| crystal | symmetry | theory | L* value | CIELAB red-green coordinate a* | CIELAB yellow-blue coordinate b* | CIELAB chroma C* |
|---|---|---|---|---|---|---|
| La5RhS4 | I4/mmm, No. 139 | r2SCAN+rVV10 | 57 | 17 | -11 | 20 |